{"formula": "In3Ga2P2Sb3", "sg": "R3m", "case": "(11-20) surface, 6.5 Å film", "xc": "HISS+SOC", "ionization energy [eV]": 5.35}
{"formula": "Pt1 S5 Se5 Sn4", "sg": "Cm, no. 8", "case": "2D slab, N = 2 layers", "xc": "rev-vdW-DF2", "remark": "doubtful", "ionization energy [eV]": 6.11}
{"formula": "Pd1 Pt3 Se8", "sg": "R-3m, no. 166", "case": "2D slab, N = 2 layers", "xc": "r2SCAN+D3(BJ)", "ionization energy [eV]": 5.48}
{"formula": "Ba1 Pt1 Te1(11-20) surface", "sg": "P6_3/mmc, no. 194", "case": "9.2 Å thick film", "xc": "DFT-HSE06", "ionization energy [eV]": 3.24}
{"formula": "t-HfO2(101) surface", "case": "11.7 Å thick film", "xc": "r2SCAN+D3(BJ)-ATM", "ionization energy [eV]": 7.05}
{"formula": "Al1 Ga1 S2 Se1(010) surface", "sg": "Cm, no. 8", "case": "5.6 Å thick film", "xc": "r2SCAN+rVV10", "remark": "doubtful: the cells may differ in a second way, such as a distortion that only some of them made, so their differences needn't come from the stated change", "ionization energy [eV]": 6.48}
{"formula": "In3GaAl2N6", "sg": "C2", "case": "(100) surface, 14.9 Å film", "xc": "DFT-r2SCAN", "ionization energy [eV]": 5.37}
{"formula": "ZrSnS3Se", "sg": "Pmn21", "case": "sheet, 1 layer", "xc": "HISS+SOC", "remark": "doubtful", "ionization energy [eV]": 7.21}
{"formula": "ordered GaP0.6As0.4(100) surface", "sg": "Imm2, no. 44", "case": "5.9 Å thick film", "xc": "DFT-r2SCAN", "ionization energy [eV]": 5.49}
{"formula": "Al2 As2 In1 Sb1(100) surface", "sg": "I-4m2, no. 119", "case": "10.6 Å thick film", "xc": "DFT-PBEsol", "ionization energy [eV]": 4.89}
{"formula": "Sb2 Sc2 Se3 Te3", "case": "2D slab", "xc": "DFT-HSE06", "remark": "doubtful", "ionization energy [eV]": 5.32}
{"formula": "Pb1 Sr2(001) surface", "sg": "Pnma, no. 62", "case": "20.2 Å thick film", "xc": "TASK", "ionization energy [eV]": 2.07}
{"formula": "Ba1 Ge1 Mg1(110) surface", "sg": "P2_13, no. 198", "case": "15.3 Å thick film", "xc": "HSE12s", "ionization energy [eV]": 2.52}
{"formula": "Hf1 Pt4 S4 Se6", "sg": "Cm, no. 8", "case": "2D slab, N = 2 layers", "xc": "EV93", "remark": "doubtful", "ionization energy [eV]": 4.99}
{"formula": "Cd1 Mg1 Te5 Zn3", "case": "thin (010)-oriented layer, thickness t ≈ 9 Å (ordered-cell indices), S substitution at the outermost Te sites", "xc": "DFT-HSE06", "ionization energy [eV]": 5.97}
{"formula": "Al2 In2 P1 Sb3(010) surface", "sg": "Cm, no. 8", "case": "8.7 Å thick film", "xc": "DFT-PBEsol", "ionization energy [eV]": 4.94}
{"formula": "PH4Br", "sg": "P4/nmm", "case": "sheet, 2 layers", "xc": "PBEsol+D3(BJ)", "ionization energy [eV]": 6.49}
{"formula": "N3 Sc2 Y1(100) surface", "sg": "Cmcm, no. 63", "case": "11.4 Å thick film", "xc": "DFT-HSE06", "ionization energy [eV]": 3.93}
{"formula": "Cl1 Rh1 Te1", "sg": "C2/m, no. 12", "case": "2D slab, N = 2 layers", "xc": "r2SCAN+rVV10", "ionization energy [eV]": 5.57}
{"formula": "Cl2 Nb1 Se2", "sg": "P-1, no. 2", "case": "2D slab, N = 2 layers", "xc": "rev-vdW-DF2", "ionization energy [eV]": 5.36}
{"formula": "Br1 La1 O1", "case": "thin (101)-oriented layer, t ≈ 14 Å, outermost La atoms replaced with Sb", "xc": "DFT-r2SCAN", "ionization energy [eV]": 6.10}
{"formula": "CdO", "sg": "P63/m", "case": "(0001) surface, 7.4 Å film", "xc": "DFT-HSE06", "ionization energy [eV]": 6.52}
{"formula": "Ag1 Ba2 Li1 P2(11-20) surface", "sg": "P-6m2, no. 187", "case": "11.1 Å thick film", "xc": "N12", "ionization energy [eV]": 2.95}
{"formula": "Al1 O2 Rb1(110) surface", "sg": "I-42d, no. 122", "case": "7.9 Å thick film", "xc": "DFT-HSE06", "ionization energy [eV]": 5.61}